Simulation summary

* the reaction AlFI2* → AlI2* + F* on Al/Ni-terminated NiAl(110): harmonic transition-state theory on rev-vdW-DF2 (remark: this method missed its lab check on barriers; a bond is so stretched that an adsorbate may be little more than its pieces) decadic logarithm of the forward rate coefficient in s⁻¹ at 200 °C 4.3, decadic logarithm of the forward rate coefficient in s⁻¹ at 300 °C 5.9, decadic logarithm of the forward rate coefficient in s⁻¹ at 400 °C 7.0
* gaseous SiF4, name: silicon tetrafluoride: ωB97M-V//ωB97X-D3(BJ) (remark: unsure, as CCSD(T) disagrees; may be wrong, to judge by measurements) vertical ionization energy 15.81 eV
* intermetallic La$_{2}$Ni$_{2}$Zn [Immm], relaxed using the r2SCAN functional, a the shortest axis and c the longest: r2SCAN + SOC + Boltzmann transport with a constant mean free path (remark: the same calculation in r2SCAN missed its lab check) apparent carrier density 1/(e·abs(⟨R$_{H}$⟩)) at 295 K 12.8 ×10²² cm⁻³, Hall mobility μ$_{H}$ at 295 K per nanometer of mean free path 0.300 cm²/Vs
* HN(CH$_{3}$)$_{2}$(ads) → N(CH$_{3}$)$_{2}$(ads) + H(ads) on the W(110) surface: RPBE//rev-vdW-DF2 (remark: not checked against measurements) reaction energy for separately adsorbed reactants and products -0.49 eV
* α-cristobalite-type SiO$_{2}$(101) with a surface fluorine concentration of 4.9 × 10¹⁸ atoms m⁻², surface F atom (bonded to Si, and to Al of the adsorbate; 0.5 Å below the adsorbate-free surface's top heavy atom) beside intact adsorbed AlMe2Cl, θ = 0.61 nm⁻²: r2SCAN on r2SCAN+rVV10 geometries ground-state partial charge on F from Bader analysis -0.89 e, atoms-in-molecules (AIM) charge on F with the core vacancy present and its charge counted -0.08 e
* dissociative electron attachment to gas-phase FeOBr$_{2}$ yielding FeBr$_{2}$⁻ + O: PBE0-D3(BJ)//ωB97X-D3(BJ) (remark: not checked against measurements) thermochemical onset at 0 K 0.17 eV
* aqueous Ge-Si scission with the HF/H$_{3}$O⁺ pair as the etchant (Ge(SiH$_{3}$)(OH)$_{2}$-SiH$_{3}$ cluster for SiGe), 3 extra explicit H2O, [preassociated etchant] = 1 M, associative mechanism: ωB97M-V/C-PCM//B3LYP-D4 (remark: this method missed its lab check; ωB97M-V's barriers for Ge and SiGe are far above those from measured etch rates) largest free energy barrier at 25 °C measured from the reactants or any preceding minimum 185.8 kJ/mol, log10 of the pseudo-first-order Eyring rate constant per bond in s⁻¹ at 25 °C and 1 mol/L preassociated etchant -19.8
* calcium nickel germanide Ca$_{2}$Ni$_{3}$Ge$_{2}$ [Pmma], r2SCAN-optimized geometry with lattice parameters b < c < a: r2SCAN ballistic conductance per unit area across the (111) plane 0.443 ×10¹⁵ S/m²
* Si(001)-2×1, otherwise covered with H, at +1.5% in-plane strain, reaction Cl* + H* → HCl(g) (recombinative desorption; both atoms leave one Si atom) with both atoms from the first of two neighbouring top atoms that aren't dimerised (SiH-Cl and SiH-H), 2.44 nm² slab cell: transition-state theory on ωB97M-V//r2SCAN+rVV10 (remark: r2SCAN+rVV10 missed its lab check on barriers) log k (base 10, s⁻¹), 400 °C -8.0, log k (base 10, s⁻¹), 600 °C -2.9, log k (base 10, s⁻¹), 800 °C 0.2, log k (base 10, s⁻¹), 1000 °C 2.4
* MoI* on Mo(110): optB88-vdW//rev-vdW-DF2 (remark: the same calculation in rev-vdW-DF2 missed its lab check; some starts fell apart, so it may be short-lived) formation energy referenced to solid Mo and gas-phase HI and H$_{2}$ -1.51 eV
* the gas-phase dissociative ionization e⁻ + SiF3(dmae) → SiF2(dmae)⁺ + F + 2 e⁻, dmae: 2-dimethylaminoethoxo: ωB97M-V//ωB97X-D3(BJ) (remark: not checked against measurements) thermochemical onset at 0 K 11.58 eV
* gallium antimonide [F$\bar{4}$3m], Shockley partial with its Burgers vector at 30° to the dislocation line, Burgers vector 1/6⟨112⟩, line along ⟨110⟩, glide plane (111), core structure: Ga core: glide set, with its core atoms paired along the line; Sb core: glide set, unreconstructed, dipole array with cores 21 Å apart: r2SCAN (remark: this method missed its lab check; the cell has little or no gap, so it may not be converged; the structures' cores lie at unlike spacings) relative core energy ΔE$_{core}$ (vs the r2SCAN ground-state core, mean of Ga and Sb cores) 0.044 eV/Å
* a-Si$_{3}$N$_{4}$ surface bearing 4.3 NH$_{2}$ groups and 4.3 NH groups per nm², reaction N-H* + Ru(EtCp)(NC4H4) → N-Ru(EtCp)* + pyrrole (Ru(EtCp)(NC4H4) = (ethylcyclopentadienyl)(pyrrolyl)ruthenium), lateral cell area: 1.16 nm²: r2SCAN+rVV10 (remark: its edge-sharing tetrahedra may be unusually reactive; one patch of a glass that a learned potential made; the slab has a lower form) length of the new Ru-N bond in the product 1.94 Å
* IGZO [P2/m], pair made of substitutional Sn on the Ga site and a missing Zn atom (Sn$_{Ga}$–v$_{Zn}$), cation-ordered phase, lowest-total-energy configuration at each defect charge: HSE06 (remark: not checked against measurements) lowest principal value of the force dipole tensor at defect charge q = -1, Fermi level at the top of the valence band (positive when it dilates the crystal) 4.8 eV, second-largest principal value of the elastic dipole tensor P$_{ij}$ at q = -1 with the Fermi level at the valence band edge (positive sign for expansion) 9.9 eV, P$_{1}$ in the -1 charge state for E$_{F}$ = E$_{v}$ (elastic dipole principal values ordered P$_{1}$ ≥ P$_{2}$ ≥ P$_{3}$, positive for dilatation of the crystal) 10.3 eV
* Pca2_1 ZrO$_{2}$ (001) slab in vacuum (6 cation layers), polar axis along c, 3 H$_{2}$O adsorbed on each surface and 1 H⁺ transferred from the positive to the negative surface per 27 Å² cell: r2SCAN+rVV10 (remark: not checked against measurements; rough, as the bare film leaves this phase) reaction energy per cell of the bare film taking up H$_{2}$O (negative when exothermic) -8.194 eV
* a-In–Ga–Zn–O with cation ratio In:Ga:Zn = 2:1:3, In atom (bonded to 5 O; 2.85 Å from the defect) at interstitial H (charge +1; as a hydroxyl; nearest metals Zn at 2.4 Å, Zn at 2.4 Å, In at 2.7 Å, In at 2.8 Å and In at 2.8 Å): r2SCAN (remark: not checked against measurements; a learned potential made the glass; without the cell's charged background, about 0.2 eV higher per unit of positive charge; with the core hole its sign may differ) initial-state contribution to the In 1s binding energy shift from the average over In atoms in the defect-free film 0.21 eV, initial-state indium 1s core-electron binding energy minus that of the same atom without the defect -0.10 eV
* otherwise H-passivated Si(110) surface, reaction SiH3CH3(g) → SiH2CH3* + H* (dissociative adsorption; SiH2CH3 goes to the Ge atom and H to the Si atom) at two bonded surface atoms (bare Si and bare Ge), 1.25 nm² slab cell: transition-state theory on rev-vdW-DF2//r2SCAN+rVV10 (remark: r2SCAN+rVV10 missed its lab check on barriers) log10 of the reaction rate per free site in s⁻¹ from the gas at 1 Torr and 400 °C 0.4, log10 of the reaction rate per free site in s⁻¹ from the gas at 1 Torr and 600 °C 0.7, log10 of the reaction rate per free site in s⁻¹ from the gas at 1 Torr and 800 °C 1.0, log10 of the reaction rate per free site in s⁻¹ from the gas at 1 Torr and 1000 °C 1.2, log10 of the rate constant in s⁻¹ from the adsorbed state at 400 °C 8.5, log10 of the rate constant in s⁻¹ from the adsorbed state at 600 °C 9.4
* gas-phase reaction e + AlH(NCO) → NCO⁺ + AlH + 2e: ωB97M-V//ωB97X-D3(BJ) (remark: not checked against measurements) thermochemical onset at 0 K 15.31 eV
* AlN(0001) with 75% NH$_{2}$ and 25% NH$_{3}$ on the top-layer Al sites, Cl atom (bonded to Al of the surface; accepting 4 H bonds from N) of reacted SiCl4 (split into Cl3H2NSi (with NH2 from the slab, with no bond to the surface) and Cl (on Al)), θ = 1.00 nm⁻²: HSE06 ΔSCF on r2SCAN+rVV10 geometries (remark: not checked against measurements; the slab has an unscreened polarization field; other products may be lower) Cl 2p3/2 core-level shift with respect to Si-bound Cl in gaseous SiCl$_{4}$ -3.81 eV
* Mo(NH)Br$_{2}$* dissociation to MoNBr$_{2}$* and H* on the Mo/N termination of β-Mo$_{2}$N(001): harmonic transition-state theory on r2SCAN+rVV10//rev-vdW-DF2 (remark: the same calculation in rev-vdW-DF2 missed its lab check on barriers; a lower path, on which other bonds change too, may exist) decadic logarithm of the forward rate coefficient in s⁻¹ at 200 °C 1.3, decadic logarithm of the forward rate coefficient in s⁻¹ at 300 °C 3.5, decadic logarithm of the forward rate coefficient in s⁻¹ at 400 °C 5.1, log10 of the reverse rate constant in s⁻¹ at 300 °C, per site at unit coverages 1.3
* corundum (aluminum oxide), substitutional Br on the O site (Br$_{O}$), spin-polarized, total moment 2 μB at charge state +3 and 1 μB at charge state +2: DD-r2SCAN (remark: one charge is never the lowest (negative U); the spin is unsure; such barriers missed their lab check, and real ones can be far lower) Marcus activation energy for hole capture by the defect in charge state +2 0.00 eV
* N(CH$_{3}$)$_{2}$-covered Al-terminated Al$_{3}$Ti(110), simulation cell of 1.4 nm² in the surface plane: optB88-vdW//rev-vdW-DF2 (remark: not checked against measurements; the surface itself rearranges; may be far too high, as forms that rebuild the surface were set aside) adsorbate formation energy, averaged over all adsorbates at 7.1/nm², with respect to CH$_{4}$(g), NH$_{3}$(g) and H$_{2}$(g) 1.91 eV
* pseudomorphic Pd on Ag(100), 1 monolayer: r2SCAN+rVV10 E$_{vac}$ − E$_{F}$ 5.06 eV, d$_{min}$(first layer–Ag_sub) 2.78 Å, first-layer Bader charge per atom -0.12 e, size of the outermost atomic layer's Hirshfeld spin moment, per atom 0.00 μ_B, d-band center of the top layer relative to the Fermi level -1.40 eV
* gas-phase dissociative electron attachment e⁻ + AlMeBr2 → AlBr2⁻ + CH3: r2SCAN-D4//ωB97X-D3(BJ) (remark: not checked against measurements) thermochemical onset at 0 K 0.97 eV